{"formula": "GaAl2BP4", "sg": "Pm", "xc": "DFT-PBEsol", "V/N [Å³ per atom]": 17.9}
{"formula": "LuScCu2O2Te2", "sg": "P4mm", "xc": "DFT-HSE06", "lowest ω_opt(Γ) (< 0 if imaginary) [1/cm]": 42.11}
{"formula": "RhSn", "sg": "P63/mmc", "xc": "DFT-r2SCAN", "remark": "without LO-TO splitting", "highest Γ-point phonon frequency [1/cm]": 206}
{"formula": "Y3As2Bi", "sg": "P-3m1", "case": "ε_biax = +1.6% in the (0001) plane", "xc": "DFT-r2SCAN", "DOS within ~0.2 eV of E_F [states/eV per atom]": 0.139, "energy relative to the unstrained structure [meV/atom]": 5.437, "mean in-plane stress σ_∥ (positive = tensile) [GPa]": 1.975}
{"formula": "LaCo2Ga2B", "sg": "P4/mmm", "xc": "DFT-HSE06", "DOS within ~0.2 eV of E_F [states/eV per atom]": 0.269, "spin polarization ratio near the Fermi energy [%]": 61.97, "isotropic shear modulus μ (Hill approximation) [GPa]": 82.56, "polycrystalline Young's modulus (Hill) [GPa]": 200.1, "second-order elastic constant C11 [GPa]": 247.3, "second-order elastic constant C12 [GPa]": 65.09}
{"formula": "BaRuCuGe2", "sg": "I-4m2", "xc": "DFT-PBEsol", "room-temperature resistivity [uOhm cm]": 43.8}
{"formula": "Au2Al2SeS3", "sg": "P1", "xc": "DFT-PBEsol", "remark": "doubtful", "one-third of the trace of the high-frequency dielectric tensor": 9.848, "long-wavelength refractive index n_∞ averaged over polarisation directions": 3.138}
{"formula": "Nb4Pd", "sg": "C2/m", "xc": "MACE-MPA-0 (machine-learned potential)", "remark": "without LO-TO splitting", "highest Γ-point phonon frequency [1/cm]": 200}
{"formula": "Li2CaOTe", "sg": "P4/mmm", "xc": "HSE12s", "calculated E_g (direct) [eV]": 3.080}
{"formula": "W2OF8", "sg": "C2/m", "xc": "r2SCAN+rVV10", "remark": "doubtful: two programs disagree under rVV10", "lattice constant a [Å]": 5.877}
{"formula": "Ir2Rh2Cu", "sg": "Cm", "case": "at a pressure of 5 GPa", "xc": "DFT-r2SCAN", "remark": "without LO-TO splitting", "highest Γ-point phonon frequency [1/cm]": 232}
{"formula": "Sr2CaMgO4", "sg": "I-4m2", "xc": "SevenNet-l3i5 (machine-learned potential)", "remark": "doubtful: the cell and its end members may not have kept one structure", "ΔH_mix relative to SrCaO2 (I41/amd) and SrMgO2 (I41/amd) [meV/atom]": 24.33}